DFT results

GaCdPSe (R3m); DFT (r2SCAN); highest zone-centre vibration of the computed cell: 344.6 cm⁻¹
Pd2NbTi3 (P4/mmm); PET-OMat-S (machine-learned potential); formation energy: -0.38 eV/atom
GaAlSrB2O7 (R3); DFT (PBEsol); highest zone-centre vibration of the computed cell: 1269 cm⁻¹
LaLiS2 (I41/amd); DFT (r2SCAN); volume: 23.8 Å³/atom
wurtzite indium arsenide; DFT (PBEsol); lowest optical phonon at the zone centre (negative if imaginary): 38.16 cm⁻¹
Co4NiCu (F-43m); DFT (r2SCAN) (remark: without LO-TO splitting); highest zone-center phonon frequency: 445 cm-1
GaIn3P2As2 (Cm); SevenNet-l3i5 (machine-learned potential); formation energy: -0.27 eV/atom
magnesium oxide (P63mc); hybrid DFT (HSE06); calculated smallest direct gap: 5.250 eV; vs measured: MgO (magnesia, Fm-3m): band gap = 7.8 eV
Ca2Zn2SiGa (P-6m2); WC (remark: doubtful: it includes the strain energy of another functional's geometry); formation energy: -0.42 eV/atom
Sn2SiC3 (Imm2); hybrid DFT (HSE06); mean electron effective mass: 0.29 m_e
ZnCu2GeS3Te (Cm); DFT-LDA (remark: doubtful: the gap is so narrow that the bands may be crossed or inverted); calculated smallest direct gap: 0.096 eV
hexagonal gallium(III) sulfide, ε_biax = +2% in the (0001) plane, all other strains zero; GW (G0W0@PBEsol); calculated smallest direct gap: 3.015 eV; vs measured: unstrained Ga2S3 (Cc): band gap = 2.8 eV
CuCsTe (P63/mmc); hybrid DFT (HSE06); calculated smallest direct gap: 1.498 eV
Hf2GeN4 (I-42d); DD-RSH-CAM; calculated smallest direct gap: 3.141 eV
CuPb2As3 (Cc), -1.5% biaxial strain in the (010) plane; r2SCAN+SOC; density of states within about 0.4 eV of the Fermi level: 0.209 states/eV per atom
Sn2Pb2MgTe5 (Imm2); WC (remark: doubtful: it includes the strain energy of another functional's geometry); formation energy: -0.41 eV/atom